First-principles data

hydroxylated (1̄11) surface of monoclinic HfO₂ with terminal and bridging OH coverages of 2.3 and 2.3 nm⁻², respectively, reaction [C6H6N]* + MoCl5 → Cl* + [C6H6N]MoCl4 at a full inhibitor layer of aniline (bound by aniline + OH* → C6H6N* + H2O; 4.6 per nm²), supercell area of 1.31 nm² by rev-vdW-DF2//r²SCAN+rVV10 (remark: not checked against measurements) => reaction energy with the products still adsorbed, referenced to the separated reactants -1.37 eV, overall reaction energy, separated reactants to separated products -0.68 eV